| Compound | Space group | System | Theory | Remark | Result |
|---|---|---|---|---|---|
| monoclinic MgY2F8 | C2/m, No. 12 | - | r2SCAN meta-GGA | - | calculated band gap 8.19 eV |
| orthorhombic In3Te | Pnma, No. 62 | - | BEEF-vdW | - | density of states within about 0.4 eV of the Fermi level 0.372 states/eV per atom |
| monoclinic Pt4AuSn(001) slab | P21/m, No. 11 | thickness t = 6.9 Å | r2SCAN meta-GGA | - | work function 5.19 eV |
| Ca2Pd2Au3 | C2/m | - | r2SCAN meta-GGA | - | density of states within about 0.2 eV of the Fermi level 0.319 states/eV per atom |
| Sr2TiPtO6 | I4/m | Ga substituting for Pt, 1 in 4 | vdW-DF2 | doubtful: the moment doesn't fit the electron count, so bands are partly filled on this k-mesh | net spin moment of the cell 0.552 μB; largest spin moment on one atom 0.120 μB |
| trigonal LaSc2NO2 | P-3m1, No. 164 | neutral N vacancy (V_N), simulation box of 24 atoms | DFT (PBEsol) | - | density of states within about 0.4 eV of the Fermi level 0.350 states/eV per atom |
| Ta2MoSi2 | P4/mbm | (100) surface, 6.5 Å film | N12 | doubtful: it includes the strain energy of another functional's geometry | surface energy 2.86 J/m² |
| monoclinic HfSSe | C2/c, No. 15 | two-dimensional structure, 2 monolayers | HSE06+D3 | - | electron affinity 4.89 eV |
| monoclinic Ti5Ga3 | C2/c, No. 15 | - | r2SCAN meta-GGA | - | density of states within about 0.4 eV of the Fermi level 0.695 states/eV per atom; spin polarisation near the Fermi level -2.87 %; largest spin moment on one atom 0.710 μB |
| LiMn3S4F2 | P-3m1 | - | HISS | - | largest spin moment on one atom 4.340 μB |
| YbIr | - | thin film exposing the (110) face, thickness ~12 Å, Pd replacing the outermost Ir atoms | DFT-LDA | - | density of states within about 0.2 eV of the Fermi level 4.957 states/eV per atom |
| rhombohedral MnFe3Ni3 | R3m, No. 160 | substitutional Pt on the Ni site (Pt_Ni) (site 1 of 3), 16.7% Pt substitution | PBEsol+DMFT | - | largest lasting moment of a d shell in the paramagnet 2.953 μB; largest instantaneous moment of a d shell 3.310 μB |
| tetragonal Ba2SrCa(110) slab | P4mm, No. 99 | thickness t = 16.9 Å | HSE06 hybrid DFT | doubtful: it includes the strain energy of another functional's geometry | surface energy 0.37 J/m² |
| monoclinic In5NP2Sb2 | Cm, No. 8 | - | DFT (PBEsol) | - | lattice constant a 7.250 Å; lattice constant b 4.194 Å; lattice constant c 17.68 Å; density 5.572 g/cm³; mean distance to the nearest neighbour 2.504 Å; mean distance from P to its 4 nearest neighbours 2.556 Å |
| cubic ScHfIrPd(110) slab | F-43m, No. 216 | thickness t = 4.6 Å | vdW-DF-C09 | doubtful: it includes the strain energy of another functional's geometry | surface energy 1.87 J/m² |
| monoclinic Zn3PBrI2 | Pm, No. 6 | neutral I vacancy (V_I) (3-fold site), 28-atom supercell, elemental reference states | DFT (PBEsol) | - | defect formation energy 3.14 eV |